Calculated properties

Formula  Symmetry  Case  Functional  Remark  Substitution energy [eV]
TiGa6  P63/mmc  Nb substituting for Ti, 1 in 6  MACE-MPA-0 (machine-learned potential)  -  0.44
La₂PdSi₃  Fmmm, orthorhombic  Y(La) (next to 4 Pd and 8 Si), 1 out of 8  PET-MAD-S 1.6 (machine-learned potential)  -  0.11
La3Zn8In3  C2/m  Ga substituting for In (8-fold site), 1 in 6  PBEsol  -  -0.08
Mn5Si3-type Zr5Si3  P63/mcm  Ga substituting for Si, 1 in 12  HSE06  -  0.75
Ta₂Nb₇  C2/m, monoclinic  Hf(Nb) (site 1 of 4), 1 out of 28  PBEsol  -  0.23
Bi2Te3-type In₂Te₃  -  Ga(In), 1 out of 14  HSE06+D3(BJ)  -  0.30
A15 Mo₃Ge  Pm-3n, cubic  Co(Ge), 1 out of 8  r2SCAN  -  1.07
ordered GaP₀.₈Sb₀.₂  Cm, monoclinic  Sn(Ga) (site 3 of 5), 1 out of 15  r2SCAN  -  1.96
spinel ZnGa₂O₄  Fd-3m, cubic  C(Zn), 1 out of 4  N12  doubtful: it includes the strain energy of another functional's geometry  5.85
CaIn₂Ge₂  P-3m1, trigonal  Na(Ca), 1 out of 6  r2SCAN  -  1.41
MgC₂  P4₂/mnm, tetragonal  Bi(Mg), 1 out of 16  HSE06  doubtful: it includes the strain energy of another functional's geometry  5.40
Rh7Sn  Fm-3m  Ge substituting for Sn, 1 in 4  HSE06  -  -0.16
B-type Lu₂O₃  -  P(O) (site 2 of 5), 1 out of 18  SevenNet-l3i5 (machine-learned potential)  -  6.81
Mn₅O₈  R-3m, rhombohedral  N(O) (3-fold site), 1 out of 16  r2SCAN  -  2.92
HfW₂MoSi₈  Fmmm, orthorhombic  As(Si) (next to 1 Mo, 5 Si and 4 W), 1 out of 16  rMS-RPBEl  doubtful: it includes the strain energy of another functional's geometry  0.49
ordered Sn₀.₅Si₃Ge₂.₅C  P1, triclinic  P(Ge) (site 1 of 5), 1 out of 10  r2SCAN  -  0.05